DFT results

InGaN2 in P3m1, neutral In vacancy (site 1 of 2), 32-atom cell, from the pure elements | DFT-PBEsol | defect formation energy: 6.37 eV
FeCoNi in P3m1 | r2SCAN+rVV10 | density of states within about 0.2 eV of the Fermi level: 0.950 states/eV per atom | mean Fermi velocity: 3.081 10⁵ m/s | spin polarisation near the Fermi level: -71.59 % | largest spin moment on one atom: 2.893 μB
WMoO6 in Pmn2_1, 2D slab, 2-layer stack | HSE06@PBE | electron affinity: 6.39 eV
TiW2 in Fmmm, (100) surface, 6.3 Å film | DFT-PBEsol (remark: doubtful: it includes the strain energy of another functional's geometry) | surface energy: 3.47 J/m²
GeBiInTe4 in R3m, 2D slab, 2-layer stack | HSEsol (remark: doubtful: the step to a band edge, which was taken from another method's bands, may not hold here) | calculated band gap: 0.00 eV
TiMoAlC in P-3m1 | PET-MAD-S 1.6 (machine-learned potential) | elastic constant C44: 129.4 GPa
Ga2Al2P3As(010) surface in Cm, 3.9 Å thick layer | RPBE | electron affinity: 3.63 eV
CrCo in P4/mmm | DFT-PBE | density of states within about 0.2 eV of the Fermi level: 0.775 states/eV per atom | mean Fermi velocity: 4.108 10⁵ m/s
Al2PAs in Cm, point defect Ga_{Al} (next to 1 As and 3 P), -3.6% biaxial strain in the (11-20) plane (cubic {110}), 1 in 18 substituted | HSE06@PBE | calculated widest gap near the Fermi level: 1.444 eV | calculated gap between filled and empty levels: 1.444 eV
L12 Co3Pd | DFT-PBEsol | volume: 11.6 Å³ per atom
CsCl-type IrAl(110) surface, 12.7 Å thick layer | DFT-PBEsol | density of states within about 0.2 eV of the Fermi level: 0.280 states/eV per atom
Hg3Zn2SeTe4(11-20) surface in R3m, 4.4 Å thick layer | DFT-PBEsol | mean distance to the nearest neighbour: 2.589 Å | distance between the film's outermost nuclei: 2.991 Å | shortest distance between two atoms: 2.372 Å
TaMoS2Se2 in P3m1, point defect As_{S} (next to 3 Mo), 1-in-8 doping, with -1.5% equibiaxial strain parallel to (0001) | PBE+D3(BJ) | substitution energy: 1.93 eV
GaVC2 in P3m1, point defect Hg_{Ga} (4-fold site), 1/8 substitution | DFT-PBEsol | density of states within about 0.4 eV of the Fermi level: 0.389 states/eV per atom
W2ZrMoSe8, 2D slab | DFT-PBE | work function: 5.38 eV
YSc3InN5 in R3m, point defect Si_{N} (site 4 of 5), 1/15 substitution | MACE-MPA-0 (machine-learned potential) | substitution energy: 4.78 eV